DFT results

Task: estimate the r2SCAN+U+rVV10 result for RbKFe2Br8 (P-1).
Answer: ΔE_f -1.11 eV per atom

Q: What does r²SCAN give for Sr10(AsO4)6S (P-3)?
A: The energy above hull (E_hull) is 0.0 meV atom⁻¹, the E_coh is 5.12 eV per atom and the mass density is 4.46 g/cm^3.

Q: What does HSE06 give for K3Ag2PdF9 (P-3m1)?
A: The calculated direct band gap is 0.50 eV, the calculated E_gap with SO coupling is 0.49 eV and the calculated SOC-corrected minimum direct gap is 0.49 eV.

Task: estimate the r²SCAN result for Sr2Cu3AuSb4 (P-4m2).
Answer: D(E_F) with spin-orbit interaction 0.32 per eV per atom

Q: What does r²SCAN give for LaMgPt2Ga (I-4m2)?
A: The unscreened free-electron (Drude) plasma energy is 4.80 eV, the unscreened plasma energy (minimum over polarisation directions) is 4.32 eV, the lowest plasmon energy is 12.35 eV, the plasmonic quality factor −ε_1/ε_2 at 633 nm is 0.57, the absorptance averaged over the solar spectrum in the opaque limit is 36 % and the VLT (10 nm film) is 44 %.

Q: What does r2SCAN+rVV10 give for ZnSnBiSb (R3m)?
A: The ΔE_f is 0.04 eV per atom.

Q: What does r²SCAN give for Ti6FeCo (I4/mmm)?
A: The Ti 3d orbital occupancy per atom is 3.0, the normalized first moment of the occupied Ti 3d projected density of states about E_F is -1.42 eV, the Fe 3d orbital occupancy per atom is 7.0, the normalized first moment of the occupied Fe 3d projected density of states about E_F is -1.88 eV, the Co 3d orbital occupancy per atom is 7.8 and the normalized first moment of the occupied Co 3d projected density of states about E_F is -2.52 eV.

Q: What does HSE06 give for CsNiRuBr6 (P312)?
A: The largest sphere-integrated Ni moment magnitude is 1.65 μ_B and the largest sphere-integrated Ru moment magnitude is 0.79 μ_B.

Q: What does r2SCAN+U shifted to the HSE06 gap give for LiMnAsO4 (Pnma)?
A: The refractive index in the long-wavelength limit is 1.77, the ε_inf is 3.13, the RI at 589 nm is 1.79, the birefringence Δn at long wavelengths is 0.044, the double refraction for 589 nm light is 0.045 and the Abbe value is 42.

Task: estimate the r²SCAN result for SrLa2Ag3 (P4/mmm).
Answer: intraband plasma frequency 4.23 eV, Fermi velocity v_F (rms) 5.04 ×10⁵ m/s, ρλ 14.4 ×10⁻¹⁶ Ω m², smallest intraband plasma frequency 3.56 eV, highest plasma frequency ω_p in any direction 4.53 eV and ρλ product along the best axis 12.8 ×10⁻¹⁶ Ω m²

Q: What does r²SCAN give for Hf6PdIn2 (P-62m)?
A: The interband ε_2 at 3 eV is 12 and the interband ε_2 at 5 eV is 9.2.

Q: What does r²SCAN give for Ti5Rh4In (P4/mmm)?
A: The intraband plasma frequency is 3.23 eV, the Fermi velocity v_F (rms) is 2.72 ×10⁵ m/s, the ρλ is 14.9 ×10⁻¹⁶ Ω m², the smallest intraband plasma frequency is 1.62 eV, the highest plasma frequency ω_p in any direction is 3.78 eV and the ρλ product along the best axis is 11.2 ×10⁻¹⁶ Ω m².

Task: estimate the r2SCAN+U result for Cs2TlCeF6 (Fm-3m).
Answer: m_e* 8.80 m_0

Q: What does r2SCAN+rVV10 give for Hf3SbS8 (R-3m)?
A: The Hf 5d orbital occupancy per atom is 2.6, the Sb 5s orbital occupancy per atom is 1.7, the normalized first moment of the occupied Sb 5s projected density of states about E_F is -9.34 eV, the Sb 5p orbital occupancy per atom is 2.3, the S 3p orbital occupancy per atom is 4.6 and the normalized first moment of the occupied S 3p projected density of states about E_F is -2.96 eV.

Q: What does r2SCAN+rVV10 give for Ba7Sb4O (C2/m)?
A: The bulk/shear modulus ratio is 2.09, the longitudinal wave velocity is 2.93 km/s, the speed of sound (transverse waves) is 1.59 km/s, the average elastic wave velocity v_m is 1.77 km/s, the Debye temp. is 152 K and the κ_L,min is 0.28 W m⁻¹ K⁻¹.

Q: What does r²SCAN give for FePd (Pmma)?
A: The interband ε_2 at 3 eV is 13 and the interband ε_2 at 5 eV is 6.4.